Relaxed structures from a DFT study of interstitial O near the interface of amorphous Al2O3 on bixbyite In2O3(001)

They can include metastable forms and reference structures, such as a clean host or a free molecule. Learned potentials proposed many of the starting structures, and made any amorphous part.

A periodic cell (Al44In48O139, net moment 2 μB), relaxed in r2SCAN:
231
Lattice="10.1571 0 0 0 10.1571 0 0 0 26.5713" pbc="T T T"
O 1.994 4.527 0.2
O 3.898 9.504 0.322
In 2.723 7.777 0.93
In 7.935 2.772 1.028
In 0.152 5.074 0.951
In 7.59 7.805 1.1
In 0.231 9.844 1.052
In 5.287 0.609 1.236
In 2.71 2.811 1.202
In 5.463 5.388 1.297
O 9.305 1.29 2.068
O 1.254 6.472 2.109
O 6.322 9.152 2.127
O 4.156 4.06 2.196
O 4.06 6.799 2.326
O 9.101 8.685 2.445
O 1.742 9.186 2.394
O 3.673 1.375 2.534
O 6.756 3.882 2.47
O 8.971 4.238 2.48
O 6.862 6.446 2.535
O 6.481 1.659 2.719
O 1.381 3.652 2.664
In 7.875 0.104 3.342
In 2.675 5.276 3.304
In 0.484 7.761 3.639
In 10.015 2.663 3.696
In 5.53 7.781 3.665
In 4.918 2.735 3.783
In 2.684 0.166 3.981
In 7.739 5.183 4.076
O 1.368 1.704 4.836
O 9.101 6.798 4.789
O 4.01 8.733 4.758
O 8.772 1.263 4.876
O 3.647 4.164 4.907
O 1.725 6.366 4.867
O 6.804 9.185 4.857
O 6.394 3.627 5.01
O 9.185 4.016 5.249
O 6.306 6.421 5.231
O 1.255 9.115 5.193
O 4.099 1.342 5.276
In 0.168 0.484 6.236
In 2.695 2.711 6.233
In 0.147 5.583 6.208
In 2.671 7.782 6.213
In 7.757 7.762 6.208
In 5.231 9.972 6.211
In 7.786 2.679 6.283
In 5.218 4.899 6.295
O 6.335 1.343 7.218
O 1.257 4.049 7.2
O 4.089 6.446 7.208
O 9.184 9.11 7.178
O 3.639 9.209 7.545
O 1.722 1.284 7.586
O 6.807 4.119 7.626
O 8.73 6.35 7.555
O 1.333 6.818 7.638
O 6.409 8.733 7.619
O 9.124 1.708 7.662
O 4.015 3.664 7.697
In 7.746 0.148 8.418
In 2.669 5.25 8.442
In 0.501 2.703 8.773
In 5.573 2.705 8.806
In 4.86 7.796 8.76
In 9.948 7.779 8.762
In 2.679 0.166 9.112
In 7.773 5.25 9.121
O 6.412 6.83 9.848
O 4.013 1.733 9.941
O 9.119 3.659 9.882
O 1.326 8.758 9.889
O 8.722 9.206 9.943
O 6.794 1.274 9.964
O 1.711 4.128 9.988
O 3.628 6.385 9.971
O 6.367 4.065 10.343
O 9.195 6.437 10.34
O 4.087 9.154 10.323
O 1.251 1.362 10.362
In 5.189 0.534 11.342
In 7.784 2.71 11.295
In 0.136 4.877 11.312
In 5.244 5.612 11.293
In 2.677 7.824 11.306
In 7.723 7.795 11.291
In 0.118 9.996 11.312
In 2.675 2.681 11.356
O 4.129 4.038 12.176
O 6.278 9.134 12.242
O 1.228 6.433 12.342
O 9.179 1.371 12.384
O 6.798 6.373 12.616
O 6.418 1.815 12.652
O 8.749 4.123 12.651
O 4.023 6.881 12.691
O 9.093 8.77 12.651
O 1.678 9.192 12.669
O 1.351 3.65 12.758
O 3.617 1.306 12.852
In 7.671 0.134 13.437
In 2.725 5.276 13.383
In 0.398 7.74 13.809
In 4.915 2.746 13.865
In 9.983 2.736 13.929
In 5.508 7.756 13.939
In 7.865 5.319 14.159
In 2.556 0.069 14.291
O 3.808 4.258 14.817
O 8.912 6.994 14.882
O 6.972 8.973 14.894
O 4.149 9.044 15.011
O 1.058 1.421 15.088
O 6.709 3.58 15.086
O 8.675 1.135 15.205
O 5.788 1.249 15.213
O 2.12 6.302 15.242
O 9.334 4.175 15.346
O 6.093 6.157 15.259
O 1.099 8.913 15.453
Al 7.243 2.008 15.786
Al 7.997 8.087 15.956
Al 4.769 0.142 16.097
Al 10.13 0.187 16.099
O 3.335 1.17 16.277
Al 6.023 4.749 16.259
Al 3.049 4.945 16.284
O 1.595 3.884 16.422
Al 1.909 2.103 16.732
Al 0.05 4.79 16.728
Al 1.67 7.328 16.664
O 9.13 9.077 16.933
O 4.626 4.103 17.12
O 0.114 6.521 17.207
O 7.466 4.884 17.385
O 7.06 7.613 17.359
O 0.619 1.094 17.537
O 7.301 2.064 17.551
O 2.858 6.145 17.633
O 5.573 9.899 17.586
O 1.458 8.524 18.026
O 9.762 3.95 18.326
Al 7.997 3.477 18.406
Al 7.583 6.326 18.398
Al 9.861 8.142 18.365
O 2.444 2.789 18.474
Al 4.166 3.211 18.558
Al 5.849 8.304 18.574
Al 6.513 0.815 18.712
O 4.136 8.019 18.986
Al 0.748 0.712 19.273
O 5.008 1.822 19.372
Al 1.091 3.595 19.365
Al 3.388 6.255 19.386
O 6.184 6.592 19.379
O 8.889 6.962 19.449
Al 2.588 8.729 19.36
O 4.273 4.584 19.648
O 6.813 9.406 19.602
O 9.737 9.539 19.62
O 6.911 3.911 19.698
O 2.45 0.282 19.763
O 7.714 1.448 20.027
O 0.297 2.196 20.173
O 1.876 4.858 20.303
O 2.098 7.321 20.287
Al 5.932 5.313 20.576
Al 8.225 9.839 20.664
Al 3.929 1.023 20.762
Al 6.482 2.571 20.898
O 4.284 6.28 21.213
Al 8.561 6.796 21.25
Al 3.673 4.263 21.416
O 3.101 2.489 21.505
Al 9.261 2.278 21.56
Al 1.654 6.181 21.639
O 5.539 1.219 21.715
O 7.304 5.682 21.703
O 5.437 3.951 21.766
O 7.893 8.377 21.81
O 3.73 9.504 21.76
O 9.151 0.55 22.023
O 10.044 6.13 21.998
O 7.759 2.975 22.071
Al 3.989 7.734 22.197
O 0.15 3.396 22.508
O 2.507 4.689 22.733
Al 1.829 2.853 22.798
O 1.482 0.97 22.914
O 2.391 7.372 22.86
Al 6.931 4.268 23.045
Al 2.925 0.001 23.189
Al 10.156 0.082 23.391
Al 9.935 4.965 23.39
Al 6.944 8.289 23.361
Al 5.733 1.182 23.456
O 5.208 7.782 23.495
O 0.096 8.576 23.945
O 6.904 10.031 23.993
O 4.109 0.927 24.104
O 6.17 2.733 24.109
O 8.414 4.669 24.145
O 6.104 5.438 24.106
O 7.927 7.354 24.458
Al 1.751 7.726 24.546
O 1.7 3.118 24.578
O 0.844 5.865 24.556
O 2.475 9.383 24.656
O 9.505 1.069 24.782
Al 4.832 6.387 24.889
Al 2.346 4.856 25.061
O 4.117 4.611 25.252
Al 7.443 5.714 25.299
Al 7.93 0.383 25.375
O 3.14 6.85 25.437
Al 9.43 7.77 25.377
Al 5.295 3.326 25.498
Al 0.498 2.258 25.552
Al 3.248 0.5 25.727
O 6.002 6.751 26.306
O 0.873 8.071 26.316
O 8.613 9.17 26.294
O 4.271 2.056 26.411
O 6.615 4.167 26.436
O 1.617 1.191 26.525
O 6.974 1.227 26.536
O 9.642 3.282 26.511
O 8.793 6.35 26.541

A periodic cell (Al44In48O139, charge +1, net moment 1 μB), relaxed in r2SCAN:
231
Lattice="10.1571 0 0 0 10.1571 0 0 0 26.5713" pbc="T T T"
O 9.741 3.166 0.043
O 5.872 3.873 0.226
O 2.108 4.536 0.193
O 3.914 9.357 0.381
In 0.174 4.933 1.068
In 2.621 7.78 1.069
In 0.216 9.823 1.074
In 8.005 2.617 1.178
In 2.725 2.786 1.246
In 7.656 7.726 1.173
In 5.309 0.533 1.296
In 5.228 5.565 1.331
O 9.361 1.21 2.141
O 1.208 6.429 2.167
O 6.351 9.078 2.154
O 4.163 4.067 2.285
O 3.968 6.849 2.433
O 1.704 9.189 2.444
O 8.79 4.121 2.507
O 6.779 6.323 2.528
O 9.097 8.647 2.482
O 3.682 1.331 2.555
O 6.535 1.735 2.628
O 1.371 3.637 2.644
In 7.85 0.111 3.371
In 2.64 5.223 3.395
In 10.004 2.689 3.732
In 0.477 7.761 3.703
In 5.549 7.78 3.731
In 4.934 2.686 3.782
In 2.678 0.166 4.032
In 7.803 5.212 4.071
O 6.456 3.678 4.839
O 9.1 6.806 4.817
O 4.011 8.737 4.784
O 8.762 1.276 4.889
O 1.372 1.717 4.851
O 3.666 4.133 4.947
O 1.72 6.363 4.911
O 6.806 9.196 4.884
O 1.26 9.118 5.229
O 4.117 1.342 5.289
O 9.218 4.034 5.286
O 6.333 6.434 5.25
In 7.762 7.773 6.25
In 5.233 9.975 6.248
In 0.165 0.498 6.258
In 2.706 2.701 6.272
In 7.786 2.698 6.262
In 5.234 4.902 6.275
In 0.155 5.584 6.267
In 2.679 7.784 6.253
O 6.347 1.367 7.2
O 1.278 4.046 7.224
O 4.106 6.445 7.21
O 9.193 9.116 7.192
O 1.728 1.277 7.599
O 6.81 4.128 7.573
O 8.736 6.358 7.574
O 6.415 8.752 7.643
O 3.647 9.213 7.563
O 9.127 1.726 7.66
O 4.039 3.668 7.7
O 1.343 6.819 7.669
In 7.762 0.166 8.429
In 2.69 5.244 8.461
In 0.507 2.703 8.79
In 5.58 2.703 8.807
In 4.87 7.795 8.779
In 9.957 7.786 8.791
In 2.683 0.165 9.134
In 7.775 5.246 9.12
O 6.424 6.825 9.847
O 4.019 1.731 9.942
O 9.119 3.663 9.878
O 1.336 8.76 9.902
O 6.797 1.279 9.959
O 1.72 4.125 9.999
O 3.642 6.384 9.977
O 8.729 9.213 9.952
O 6.375 4.064 10.32
O 9.198 6.435 10.346
O 4.095 9.15 10.334
O 1.254 1.362 10.371
In 5.197 0.531 11.347
In 7.791 2.709 11.297
In 0.142 4.877 11.317
In 5.255 5.606 11.296
In 2.685 7.82 11.316
In 7.73 7.794 11.297
In 0.124 9.997 11.327
In 2.684 2.677 11.364
O 4.145 4.03 12.175
O 6.285 9.131 12.245
O 1.238 6.429 12.338
O 9.181 1.369 12.388
O 6.426 1.813 12.649
O 8.756 4.119 12.647
O 6.806 6.366 12.614
O 4.032 6.874 12.692
O 9.097 8.767 12.659
O 1.684 9.186 12.674
O 1.36 3.647 12.763
O 3.628 1.298 12.853
In 7.674 0.13 13.445
In 2.737 5.268 13.377
In 0.401 7.729 13.805
In 4.925 2.735 13.867
In 9.992 2.727 13.927
In 5.515 7.749 13.938
In 7.871 5.312 14.156
In 2.571 0.057 14.29
O 3.827 4.254 14.816
O 8.917 6.984 14.884
O 6.974 8.968 14.901
O 4.157 9.028 15.019
O 1.07 1.408 15.081
O 6.715 3.572 15.086
O 8.686 1.127 15.212
O 5.807 1.237 15.213
O 2.116 6.282 15.228
O 9.338 4.165 15.341
O 6.106 6.155 15.257
O 1.109 8.896 15.451
Al 7.256 2.005 15.787
Al 7.998 8.076 15.956
Al 4.787 0.127 16.096
Al 10.138 0.174 16.093
Al 6.018 4.743 16.248
O 3.354 1.161 16.267
Al 3.053 4.935 16.273
O 1.603 3.871 16.428
Al 1.682 7.327 16.636
Al 1.924 2.086 16.713
Al 0.059 4.786 16.715
O 9.139 9.061 16.931
O 4.63 4.1 17.125
O 0.129 6.516 17.202
O 7.452 4.877 17.387
O 7.057 7.605 17.365
O 0.639 1.079 17.527
O 7.304 2.063 17.557
O 2.866 6.14 17.611
O 5.574 9.896 17.602
O 1.483 8.511 18.012
O 9.757 3.937 18.306
Al 9.886 8.116 18.346
Al 7.997 3.482 18.403
Al 7.587 6.316 18.393
O 2.464 2.759 18.466
Al 4.177 3.198 18.552
Al 5.867 8.297 18.586
Al 6.536 0.811 18.705
O 4.163 7.978 19
Al 0.785 0.697 19.255
Al 1.094 3.581 19.315
Al 2.621 8.712 19.329
O 5.046 1.831 19.388
Al 3.328 6.191 19.369
O 6.238 6.604 19.434
O 8.909 6.932 19.437
O 6.845 9.414 19.602
O 9.775 9.521 19.602
O 6.943 3.928 19.729
O 4.287 4.555 19.668
O 2.489 0.263 19.755
O 7.764 1.459 20.035
O 0.33 2.183 20.16
O 1.863 4.904 20.179
O 2.127 7.332 20.294
Al 5.929 5.315 20.6
Al 8.279 9.82 20.632
Al 3.944 1.009 20.751
Al 6.487 2.564 20.887
O 4.297 6.23 21.242
Al 8.544 6.75 21.219
Al 3.695 4.246 21.44
Al 9.229 2.25 21.501
O 3.114 2.467 21.519
Al 1.633 6.155 21.591
O 5.563 1.193 21.703
O 5.445 3.925 21.808
O 7.25 5.707 21.8
O 7.958 8.359 21.775
O 3.762 9.5 21.773
O 9.187 0.528 22.004
O 10.027 6.09 21.962
O 7.748 2.955 22.082
Al 3.97 7.719 22.139
O 0.116 3.35 22.488
O 2.406 4.679 22.628
Al 1.802 2.836 22.768
O 2.386 7.341 22.82
O 1.524 0.943 22.986
Al 6.9 4.21 23.083
Al 2.989 -0.001 23.211
Al 7.04 8.284 23.301
Al 0.011 0.065 23.383
Al 5.809 1.11 23.421
Al 9.926 4.931 23.35
O 5.284 7.789 23.426
O 0.125 8.566 23.966
O 6.971 9.98 23.976
O 8.382 4.7 24.106
O 4.194 0.894 24.152
O 6.284 2.623 24.159
O 5.945 5.274 24.305
O 0.825 5.862 24.527
O 7.918 7.321 24.465
Al 1.782 7.645 24.503
O 1.629 3.134 24.555
O 2.622 9.245 24.63
O 9.503 1.044 24.77
O 3.926 4.016 24.766
Al 4.975 6.666 24.83
Al 2.324 4.865 25.015
Al 7.516 5.712 25.34
O 3.254 6.572 25.266
Al 7.954 0.351 25.387
Al 5.146 2.941 25.428
Al 9.479 7.734 25.39
Al 0.518 2.185 25.553
Al 3.242 0.346 25.786
O 6.027 6.778 26.325
O 0.979 8.007 26.284
O 8.665 9.139 26.313
O 1.612 1.073 26.495
O 6.964 1.196 26.525
O 4.168 1.852 26.467
O 7.257 4.272 26.539
O 8.875 6.36 26.55

A periodic cell (Al44In48O139, charge -1, net moment 1 μB), relaxed in r2SCAN:
231
Lattice="10.1571 0 0 0 10.1571 0 0 0 26.5713" pbc="T T T"
O 9.727 3.188 0.061
O 5.932 3.876 0.249
O 2.018 4.54 0.266
O 3.903 9.491 0.343
In 2.677 7.798 0.959
In 0.111 4.969 1.112
In 7.611 7.752 1.14
In 0.219 9.831 1.069
In 5.308 0.607 1.24
In 7.992 2.632 1.17
In 2.683 2.795 1.264
In 5.243 5.565 1.348
O 9.358 1.224 2.143
O 6.321 9.115 2.13
O 1.206 6.457 2.151
O 4.146 4.084 2.279
O 3.965 6.878 2.417
O 1.727 9.19 2.413
O 3.68 1.359 2.535
O 8.762 4.133 2.521
O 6.786 6.356 2.537
O 9.077 8.659 2.463
O 6.527 1.763 2.622
O 1.357 3.656 2.688
In 7.836 0.123 3.348
In 2.633 5.262 3.373
In 9.986 2.696 3.736
In 0.476 7.78 3.668
In 5.53 7.808 3.709
In 4.924 2.708 3.771
In 2.671 0.173 4.001
In 7.791 5.238 4.077
O 1.362 1.718 4.849
O 6.443 3.697 4.842
O 9.099 6.827 4.814
O 4.001 8.758 4.788
O 8.742 1.283 4.891
O 3.654 4.158 4.943
O 1.712 6.379 4.91
O 6.794 9.216 4.875
O 1.246 9.129 5.214
O 4.107 1.361 5.277
O 9.204 4.048 5.294
O 6.317 6.458 5.251
In 0.155 0.505 6.245
In 2.665 7.801 6.241
In 7.754 7.792 6.234
In 5.221 9.992 6.235
In 2.693 2.717 6.254
In 7.771 2.709 6.255
In 5.218 4.921 6.265
In 0.15 5.603 6.253
O 6.33 1.38 7.207
O 1.265 4.061 7.226
O 4.094 6.461 7.216
O 9.185 9.129 7.199
O 1.716 1.293 7.6
O 6.792 4.14 7.578
O 8.727 6.373 7.575
O 6.408 8.767 7.643
O 3.638 9.227 7.567
O 9.111 1.737 7.663
O 4.021 3.68 7.703
O 1.336 6.834 7.675
In 7.751 0.178 8.423
In 2.678 5.257 8.455
In 0.495 2.715 8.778
In 5.564 2.716 8.799
In 4.861 7.808 8.768
In 9.945 7.797 8.784
In 2.671 0.178 9.127
In 7.764 5.258 9.109
O 9.109 3.674 9.884
O 6.411 6.837 9.854
O 1.322 8.772 9.912
O 6.785 1.287 9.967
O 4.01 1.742 9.952
O 1.71 4.138 10.008
O 3.631 6.392 9.986
O 8.714 9.226 9.962
O 6.365 4.073 10.328
O 4.084 9.16 10.34
O 1.241 1.375 10.378
O 9.185 6.448 10.355
In 5.189 0.539 11.341
In 7.78 2.717 11.292
In 0.132 4.888 11.311
In 5.242 5.616 11.29
In 2.675 7.829 11.312
In 7.718 7.803 11.293
In 0.112 10.006 11.322
In 2.671 2.688 11.36
O 4.137 4.038 12.185
O 1.226 6.436 12.348
O 6.271 9.138 12.257
O 9.172 1.377 12.399
O 6.792 6.377 12.624
O 6.42 1.821 12.659
O 8.746 4.126 12.654
O 4.019 6.884 12.703
O 9.084 8.776 12.669
O 1.67 9.192 12.684
O 1.354 3.655 12.775
O 3.617 1.308 12.867
In 7.665 0.136 13.444
In 2.727 5.277 13.379
In 0.39 7.737 13.807
In 4.915 2.746 13.864
In 9.983 2.735 13.925
In 5.507 7.756 13.939
In 7.859 5.319 14.156
In 2.562 0.064 14.29
O 3.82 4.268 14.824
O 8.907 6.988 14.894
O 6.965 8.975 14.91
O 4.145 9.032 15.028
O 1.059 1.413 15.09
O 6.706 3.577 15.098
O 8.675 1.129 15.222
O 5.789 1.245 15.221
O 2.098 6.286 15.236
O 9.327 4.171 15.345
O 6.094 6.16 15.27
O 1.1 8.9 15.462
Al 7.242 2.005 15.791
Al 7.99 8.081 15.962
Al 4.775 0.131 16.102
Al 10.128 0.177 16.097
O 3.341 1.161 16.282
Al 6.007 4.748 16.259
Al 3.041 4.94 16.278
O 1.592 3.875 16.429
Al 1.669 7.331 16.648
Al 1.91 2.088 16.723
Al 0.048 4.79 16.716
O 9.131 9.066 16.938
O 4.619 4.095 17.132
O 0.115 6.518 17.21
O 7.443 4.881 17.396
O 7.06 7.606 17.372
O 0.627 1.075 17.532
O 7.294 2.059 17.559
O 2.858 6.148 17.61
O 5.575 9.892 17.598
O 1.47 8.511 18.03
O 9.741 3.934 18.298
Al 7.984 3.478 18.403
Al 7.59 6.32 18.406
Al 9.873 8.127 18.363
O 2.446 2.761 18.464
Al 4.161 3.188 18.558
Al 5.854 8.29 18.587
Al 6.52 0.809 18.716
O 4.149 7.983 18.98
Al 0.768 0.693 19.263
Al 1.077 3.59 19.314
Al 2.62 8.719 19.345
O 5.021 1.81 19.378
Al 3.297 6.183 19.381
O 6.219 6.594 19.417
O 8.902 6.949 19.452
O 6.823 9.405 19.608
O 9.749 9.526 19.613
O 6.929 3.908 19.725
O 4.266 4.545 19.669
O 2.474 0.269 19.761
O 7.737 1.448 20.04
O 0.308 2.184 20.141
O 1.825 4.954 20.118
O 2.125 7.356 20.317
Al 5.942 5.317 20.604
Al 8.244 9.816 20.661
Al 3.947 1.004 20.763
Al 6.491 2.565 20.915
O 4.293 6.239 21.226
Al 8.566 6.777 21.253
Al 3.728 4.236 21.44
Al 9.242 2.252 21.512
O 3.122 2.471 21.506
Al 1.657 6.168 21.603
O 5.554 1.206 21.717
O 7.309 5.673 21.744
O 5.464 3.938 21.8
O 7.902 8.361 21.806
O 3.756 9.491 21.77
O 9.175 0.529 22.002
O 10.059 6.125 21.977
O 7.755 2.93 22.108
Al 3.991 7.707 22.189
O 0.135 3.378 22.43
O 2.412 4.671 22.562
Al 1.803 2.854 22.761
O 1.497 0.972 22.931
O 2.412 7.331 22.867
Al 6.982 4.24 23.094
Al 2.948 0.007 23.187
Al 0.004 0.082 23.388
Al 10.005 4.943 23.355
Al 6.958 8.264 23.359
Al 5.757 1.161 23.457
O 5.234 7.706 23.478
O 0.122 8.584 23.946
O 6.909 10.004 23.985
O 4.123 0.942 24.1
O 8.494 4.678 24.115
O 6.168 2.706 24.157
O 6.17 5.354 24.221
O 1.608 3.178 24.544
O 0.868 5.891 24.535
O 7.956 7.361 24.464
Al 1.781 7.705 24.546
O 2.535 9.344 24.633
O 9.484 1.075 24.753
Al 4.841 6.335 24.864
O 3.995 4.568 24.953
Al 2.27 4.883 25.141
Al 7.559 5.737 25.303
Al 7.932 0.369 25.375
Al 5.034 3.226 25.378
Al 9.466 7.793 25.397
Al 0.492 2.232 25.549
O 3.162 6.819 25.488
Al 3.218 0.461 25.749
O 5.984 6.712 26.313
O 0.91 8.099 26.305
O 8.627 9.172 26.303
O 4.12 2.014 26.379
O 1.589 1.136 26.492
O 6.976 1.207 26.529
O 7.308 4.284 26.513
O 8.877 6.397 26.548

A periodic cell (Al44In48O139), relaxed in r2SCAN:
231
Lattice="10.1571 0 0 0 10.1571 0 0 0 26.5713" pbc="T T T"
O 9.733 3.181 0.068
O 5.938 3.869 0.255
O 2.021 4.545 0.27
O 3.902 9.495 0.352
In 2.682 7.798 0.95
In 0.109 4.971 1.098
In 7.603 7.75 1.129
In 0.219 9.826 1.061
In 5.31 0.611 1.234
In 7.995 2.629 1.166
In 2.681 2.793 1.254
In 5.238 5.562 1.338
O 9.36 1.218 2.147
O 6.32 9.115 2.132
O 1.205 6.451 2.155
O 4.146 4.085 2.28
O 3.964 6.875 2.42
O 1.725 9.187 2.419
O 3.679 1.36 2.54
O 8.766 4.129 2.524
O 6.781 6.354 2.538
O 9.073 8.655 2.467
O 6.527 1.76 2.627
O 1.361 3.647 2.692
In 7.836 0.119 3.34
In 2.63 5.257 3.364
In 9.986 2.692 3.729
In 0.477 7.778 3.66
In 5.532 7.804 3.7
In 4.921 2.706 3.765
In 2.671 0.171 3.995
In 7.791 5.235 4.07
O 1.36 1.714 4.849
O 6.441 3.695 4.839
O 9.101 6.823 4.813
O 4.005 8.753 4.785
O 8.742 1.28 4.888
O 3.652 4.155 4.941
O 1.714 6.376 4.908
O 6.795 9.211 4.873
O 1.249 9.126 5.215
O 4.106 1.356 5.277
O 9.202 4.045 5.294
O 6.318 6.455 5.251
In 0.155 0.503 6.239
In 2.693 2.714 6.248
In 7.771 2.706 6.248
In 0.15 5.601 6.247
In 2.666 7.797 6.235
In 7.753 7.789 6.229
In 5.222 9.986 6.228
In 5.219 4.916 6.259
O 6.333 1.376 7.197
O 1.266 4.059 7.218
O 4.093 6.456 7.208
O 9.184 9.127 7.189
O 1.717 1.29 7.595
O 6.794 4.136 7.571
O 8.726 6.372 7.569
O 6.406 8.764 7.636
O 3.637 9.222 7.56
O 9.114 1.733 7.656
O 4.024 3.676 7.696
O 1.334 6.831 7.667
In 7.752 0.174 8.417
In 2.678 5.253 8.448
In 0.497 2.711 8.775
In 5.567 2.713 8.794
In 4.86 7.805 8.765
In 9.944 7.794 8.779
In 2.672 0.174 9.123
In 7.764 5.255 9.106
O 6.412 6.834 9.843
O 4.01 1.738 9.938
O 9.109 3.67 9.873
O 1.324 8.768 9.899
O 8.717 9.221 9.949
O 6.786 1.286 9.954
O 1.71 4.133 9.994
O 3.63 6.391 9.973
O 6.365 4.072 10.316
O 9.186 6.442 10.342
O 4.084 9.158 10.33
O 1.243 1.37 10.368
In 5.188 0.538 11.339
In 7.78 2.715 11.288
In 0.131 4.882 11.308
In 5.243 5.613 11.287
In 2.676 7.826 11.309
In 7.721 7.799 11.291
In 0.114 10.001 11.321
In 2.673 2.684 11.356
O 4.135 4.036 12.17
O 6.276 9.137 12.242
O 1.228 6.433 12.332
O 9.169 1.373 12.383
O 6.416 1.819 12.644
O 8.744 4.123 12.642
O 6.794 6.371 12.611
O 4.022 6.878 12.689
O 9.09 8.77 12.656
O 1.676 9.19 12.671
O 3.618 1.304 12.849
O 1.348 3.651 12.757
In 7.664 0.133 13.442
In 2.725 5.272 13.373
In 0.396 7.73 13.806
In 4.915 2.738 13.865
In 9.982 2.73 13.923
In 5.508 7.748 13.937
In 7.858 5.312 14.153
In 2.562 0.061 14.289
O 3.808 4.251 14.809
O 8.908 6.984 14.876
O 6.971 8.962 14.897
O 4.151 9.029 15.009
O 1.058 1.409 15.076
O 6.704 3.571 15.089
O 8.675 1.127 15.207
O 5.798 1.233 15.204
O 2.102 6.287 15.222
O 9.327 4.168 15.332
O 6.091 6.146 15.255
O 1.103 8.9 15.449
Al 7.244 2.001 15.787
Al 7.996 8.075 15.957
Al 4.78 0.125 16.093
Al 10.132 0.173 16.092
O 3.343 1.157 16.255
Al 6.017 4.742 16.26
Al 3.043 4.929 16.272
O 1.59 3.869 16.413
Al 1.671 7.318 16.647
Al 1.915 2.086 16.716
Al 0.046 4.782 16.712
O 9.134 9.062 16.929
O 4.62 4.09 17.119
O 0.113 6.512 17.196
O 7.451 4.874 17.391
O 7.061 7.596 17.362
O 0.634 1.07 17.523
O 7.295 2.056 17.553
O 2.855 6.137 17.603
O 5.577 9.888 17.589
O 1.471 8.504 18.021
O 9.747 3.928 18.294
Al 7.99 3.469 18.406
Al 7.594 6.314 18.404
Al 9.874 8.126 18.359
O 2.451 2.761 18.452
Al 4.168 3.188 18.554
Al 5.857 8.285 18.582
Al 6.521 0.805 18.713
O 4.15 7.976 18.969
Al 0.771 0.691 19.258
Al 1.085 3.586 19.314
Al 2.621 8.714 19.338
O 5.023 1.809 19.373
Al 3.306 6.183 19.376
O 6.225 6.593 19.415
O 8.907 6.946 19.448
O 6.826 9.402 19.602
O 9.751 9.525 19.607
O 6.934 3.908 19.724
O 4.276 4.546 19.661
O 2.477 0.265 19.755
O 7.739 1.448 20.035
O 0.313 2.181 20.139
O 1.84 4.942 20.128
O 2.127 7.351 20.311
Al 5.945 5.316 20.602
Al 8.246 9.815 20.657
Al 3.948 1.003 20.759
Al 6.493 2.564 20.913
O 4.293 6.238 21.223
Al 8.569 6.775 21.249
Al 3.723 4.236 21.433
Al 9.245 2.25 21.51
O 3.121 2.469 21.503
Al 1.662 6.166 21.601
O 5.554 1.205 21.715
O 7.31 5.674 21.748
O 5.463 3.938 21.799
O 7.905 8.358 21.805
O 3.758 9.489 21.772
O 9.177 0.526 22.001
O 10.064 6.124 21.976
O 7.757 2.929 22.106
Al 3.994 7.705 22.186
O 0.138 3.375 22.434
O 2.417 4.669 22.574
Al 1.807 2.852 22.761
O 1.499 0.97 22.938
O 2.417 7.328 22.868
Al 6.983 4.24 23.09
Al 2.951 0.005 23.188
Al 0.006 0.079 23.385
Al 10.007 4.942 23.351
Al 6.961 8.259 23.356
Al 5.758 1.159 23.454
O 5.236 7.698 23.481
O 0.126 8.582 23.952
O 6.908 9.999 23.987
O 4.125 0.941 24.106
O 8.498 4.674 24.117
O 6.174 2.7 24.16
O 6.171 5.345 24.234
O 0.867 5.893 24.543
O 7.956 7.359 24.471
Al 1.784 7.704 24.541
O 1.613 3.172 24.551
O 2.536 9.343 24.638
O 9.486 1.067 24.758
Al 4.844 6.339 24.862
O 3.998 4.574 24.971
Al 2.269 4.875 25.136
Al 7.568 5.731 25.299
Al 7.931 0.363 25.373
Al 5.04 3.23 25.375
Al 9.469 7.789 25.396
Al 0.492 2.227 25.547
O 3.166 6.829 25.498
Al 3.222 0.46 25.747
O 5.985 6.72 26.323
O 0.909 8.105 26.318
O 8.625 9.168 26.309
O 4.126 2.015 26.384
O 1.591 1.136 26.503
O 6.983 1.199 26.538
O 7.313 4.293 26.531
O 8.88 6.394 26.555
